Computed values

We ran r2SCAN+SOC on the (110) face of orthorhombic AuS4V2 (Imm2) (12.3 Å thick film) (remark: doubtful: the gap is so narrow that the bands may be crossed or inverted) and found that its calculated E_gap is 0.0 eV. We ran HSE06+D3(BJ) on monoclinic S4Te2VZr2 (Cm) and found that its calculated E_gap is 0.0 eV. When a slab cut parallel to the (010) plane of AgCaGe2 (roughly 8 angstroms thick, using the ordered phase's crystallographic axes) is calculated with HSE06, the calculated E_gap is 0.0 eV. We ran PBEsol+D3 on Na4TlI5 (Immm) and found that its calculated E_gap is 3.1 eV.